DFT results

At the LDA level, a neutral Ga vacancy in orthorhombic In2GaP3 [Imm2] (supercell of 30 atoms) shows a computed largest energy gap near the Fermi level of 0.712 eV and a computed electronic gap between occupied and empty levels of 0.000 eV. According to PBE, the (001) surface of Pd [Fm-3m] (9.7 Å film) has a WF of 5.08 eV. In the lab, Pd (Fm-3m) shows a work function of 5.1 eV. At the MACE-MPA-0 (machine-learned potential) level, TiGeO4 [Cmmm] shows a volume per atom of 10.2 Å3/atom. According to PBEsol, orthorhombic W2MoS8O [Cmmm] has an electronic density of states near the Fermi level (within about 0.4 eV) of 0.539 states/eV per atom. According to B3LYP, In replacing Mg in cubic Mg3ZnO4 [Pm-3m] (site fraction 1/12) (remark: doubtful: the moment doesn't fit the electron count, so bands are partly filled on this k-mesh) has a computed largest energy gap near the Fermi level of 3.071 eV, a computed electronic gap between occupied and empty levels of 0.000 eV, a total spin magnetic moment of the cell of 0.750 μ_B and a largest single-site spin moment (m_max) of 0.090 μ_B. At the PBE level, trigonal Mg2CdZnO4 [P3m1] shows a frequency of the lowest Γ-point optical mode (negative values denote imaginary frequencies) of 56.75 cm⁻¹. At the HSE06 level, a neutral C vacancy (site 3 of 6) in trigonal SnSi5C6 [P3m1] (supercell of 48 atoms) shows a computed electronic gap between occupied and empty levels of 0.000 eV. At the PBE level, an ultrathin sheet of NbCoTe2 shows a computed electronic gap between occupied and empty levels of 0.000 eV. At the PBEsol level, the orthorhombic NbMo (010) surface [Cmmm] (d_slab = 9.1 Å) shows an electronic density of states near the Fermi level (within about 0.2 eV) of 0.898 states/eV per atom. According to PET-OMAD-S (machine-learned potential), an ultrathin sheet of orthorhombic PdS2 (1-layer-thick film) (remark: doubtful: it includes the strain energy of another functional's geometry) has an enthalpy of formation of -0.30 eV/atom. According to LDA, Ga replacing Al (site 4 of 5) in monoclinic In3Al5P8 [Cm] (site fraction 1/10) (remark: doubtful: it includes the strain energy of another functional's geometry) has a ΔE_sub of 0.47 eV. At the PBE level, a (11-20) film of CoAg (about 8 Å thick ({110} on the underlying cubic axes), with Rh for the outermost Ag) shows an electronic density of states near the Fermi level (within about 0.2 eV) of 1.260 states/eV per atom, an electron spin polarization in an energy window around EF of -75.05 % and a largest single-site spin moment (m_max) of 2.003 μ_B. According to PBE, a neutral Te vacancy (site 4 of 6) in a sheet of BiSb3Te6 (20-atom cell, chemical potentials of the pure elements) (remark: doubtful: it includes the strain energy of another functional's geometry) has an E_f of 1.55 eV. According to PBEsol, trigonal Co3Ag3Cu3In2Pd [P3m1] has a volume per atom of 15.7 Å3/atom. At the r²SCAN+D3(BJ) level, a sheet of CuSnO2 [P4mm] (3 layers) shows an average nearest-neighbor distance ⟨dNN⟩ of 2.002 angstrom, a separation of the outermost nuclei along the surface normal of 10.52 angstrom and an average interlayer spacing of 4.499 angstrom. According to PBE, the hexagonal Sc2CO (11-20) surface [P-6m2] (d_slab = 5.7 Å) has an ionization energy of 2.84 eV. At the vdW-DF-cx level, an ultrathin sheet of monoclinic ZrSnSe4 [P2/m] (1-layer-thick film) (remark: doubtful: it includes the strain energy of another functional's geometry) shows an enthalpy of formation of -0.76 eV/atom. According to PBEsol, a sheet of HfPt3S3Te3Se2 has an alloy formation energy referenced to the corresponding HfPt3S3Se5 and HfPt3S3Te5 sheets of -3.864 meV per atom. At the PBE level, the (100) surface of V2RhCoGe2 [Pmn21] (3.7 Å film) shows a WF of 4.41 eV. At the r²SCAN level, the monoclinic BaSe2 (010) surface [C2/c] (d_slab = 4.8 Å) shows a computed lowest direct band-gap energy E_dir of 1.702 eV. At the PBE level, a neutral Nb vacancy in orthorhombic Nb2CN [Imm2] (32-atom cell, chemical potentials of the pure elements) shows an E_f of 4.14 eV. According to PBEsol, Ta substituting for Ti in ilmenite NiTiO3 [R-3] (1 in 8) (remark: doubtful) has a computed largest energy gap near the Fermi level of 0.770 eV. According to LDA, IrPtAu2 [P-6m2] has an enthalpy of formation of 0.26 eV/atom. According to PBE, the trigonal HfWC (11-20) surface [P3m1] (d_slab = 6.2 Å) has an electronic density of states near the Fermi level (within about 0.2 eV) of 0.650 states/eV per atom. According to PET-MAD-S 1.6 (machine-learned potential), a neutral C vacancy (next to 6 Ta) in trigonal Ta2NbC3 [P-3m1] (24-atom cell, chemical potentials of the pure elements) has an E_f of 0.69 eV. At the PBEsol level, the monoclinic FeAsS (001) surface [P2_1/c] (d_slab = 7.9 Å) (remark: doubtful) shows an average nearest-neighbor distance ⟨dNN⟩ of 2.171 angstrom, an extent of the slab's atomic coordinates along the surface normal of 6.072 angstrom and a shortest interatomic distance of 2.095 angstrom. According to PET-OMAD-S (machine-learned potential), P replacing C (site 3 of 5) in trigonal TaSi4C5 [P3m1] (site fraction 1/20) has a ΔE_sub of 0.43 eV. According to r²SCAN, the orthorhombic BiPO4 (100) surface [Cmcm] (d_slab = 10.5 Å) has a surface energy of 0.51 J/m². According to LDA, hexagonal MgTiB4 [P6/mmm] has an electronic density of states near the Fermi level (within about 0.2 eV) of 0.138 states/eV per atom, a modulus of rigidity (Hill average) of 163.5 GPa, a Young's modulus E in the Hill approximation of 386.5 GPa, a stiffness matrix element C11 of 599.8 GPa, a stiffness matrix element C12 of 50.07 GPa and a stiffness matrix element C13 of 51.53 GPa. According to B3LYP, the trigonal In3P2As (11-20) surface [P3m1] (d_slab = 8.5 Å) has an ionization energy of 5.65 eV. According to LDA, the scheelite-type ThGeO4 (001) surface (d_slab = 11.5 Å) has an ionization energy of 7.06 eV. At the PBE level, a neutral Cl vacancy in LuBi2O4Cl [P4/mmm] (32-atom cell) (remark: doubtful) shows a total spin magnetic moment of the cell of 0.109 μ_B and a largest single-site spin moment (m_max) of 0.002 μ_B.